Simulation summary

AlF3 adsorbed on the α-cristobalite SiO2 (101) surface (4.9 single silanols nm⁻²), non-dissociative adsorption, θ = 0.61 nm⁻² by r²SCAN+rVV10 (remark: this method missed its lab check; counts from the monomer, though the vapour can be largely dimers) => Ead (negative values indicate attraction to the surface) -1.97 eV
adsorbed WOI4 on Si-terminated tetragonal WSi2(112) by rev-vdW-DF2 (remark: this method missed its lab check; the surface itself rearranges; some starts fell apart, so it may be short-lived) => adsorption energy, with more negative values meaning stronger binding -3.67 eV, E_f (vs. W(s), HI(g), H2O(g), H2(g)) -4.82 eV
RuCp2 adsorbed on bare θ-TaN(0001), ending in Ta, coverage 1.12 per nm², intact by vdW-DF2 (remark: the same calculation in r2SCAN+rVV10 missed its lab check; partly dissociated, with a bond stretched by over 18%; the surface is metastable, as it has a lower form) => Ead (negative values indicate attraction to the surface) -1.84 eV
VCp2 adsorbed on hydroxylated α-Al2O3(0001), with 15.3 bridging OH per nm², non-dissociative adsorption, θ = 0.73 nm⁻² by ωB97M-V//r²SCAN+rVV10 (remark: not checked against measurements) => Ead (negative values indicate attraction to the surface) -0.84 eV
TiF4 on clean monoclinic ZrO2(-111), non-dissociative adsorption, θ = 0.75 nm⁻² by HSE06-D3//r²SCAN+rVV10 (remark: not checked against measurements) => Ead (negative values indicate attraction to the surface) -2.94 eV
TiCl4 adsorption on the bare tetragonal-phase SrTiO3(001) slab, TiO2 termination, non-dissociative adsorption, θ = 0.83 nm⁻² by HSE06-D3//r²SCAN+rVV10 (remark: not checked against measurements; partly dissociated, with a bond stretched by over 18%; the real surface's reconstruction is left out; at best metastable, as a reacted form is lower in r2SCAN+rVV10; a bond of the surface opens) => Ead (negative values indicate attraction to the surface) -3.79 eV
HNMe2 adsorbed on bare bixbyite In2O3(111), coverage 0.56 per nm², intact by ωB97M-V//r²SCAN+rVV10 => Ead (negative values indicate attraction to the surface) -1.43 eV
EtOH adsorbed on bare TiN(111), ending in Ti, non-dissociative adsorption, θ = 1.08 nm⁻² by vdW-DF2 (remark: the same calculation in r2SCAN+rVV10 missed its lab check; at best metastable, as a reacted form is lower in r2SCAN+rVV10) => Ead (negative values indicate attraction to the surface) -0.93 eV
CH3C(O)CHCCH2(ads) on IrSi(011) (b < a < c setting) with outermost Si layer by rev-vdW-DF2 (remark: this method missed its lab check) => adsorption energy, with more negative values meaning stronger binding -2.94 eV, formation energy relative to CH4(g), H2O(g) and H2(g) 4.34 eV
RuO4 adsorbed on monolayer WSe2 (freestanding), non-dissociative adsorption, θ = 0.66 nm⁻² by rev-vdW-DF2//r²SCAN+rVV10 (remark: not checked against measurements; the gap nearly closes, so it's sensitive to the cell and method) => Ead (negative values indicate attraction to the surface) -0.40 eV
AlCl3 adsorbed on Ru(0001) by rev-vdW-DF2 (remark: this method missed its lab check; some starts fell apart, so it may be short-lived) => adsorption energy, with more negative values meaning stronger binding -2.33 eV, E_f [reference phases: Al(s), HCl(g), H2(g)] -5.33 eV
adsorbed MoOF2 on Mo(111) by rev-vdW-DF2 (remark: this method missed its lab check) => adsorption energy, with more negative values meaning stronger binding -6.04 eV, E_f (vs. Mo(s), HF(g), H2O(g), H2(g)) -4.63 eV